First-principles data

[LAK] Zr3HfTi2Ge2P [Amm2] (remark: doubtful: it includes the strain energy of another functional's geometry): excess enthalpy over a mechanical mixture of P-62m Zr3Ti3Ge2P and P-62m Zr3Hf3Ge2P = 8.955 meV per atom
[LAK] Zr3Hf2TiGe2P [Amm2] (remark: doubtful: it includes the strain energy of another functional's geometry): excess enthalpy over a mechanical mixture of P-62m Zr3Ti3Ge2P and P-62m Zr3Hf3Ge2P = 7.714 meV per atom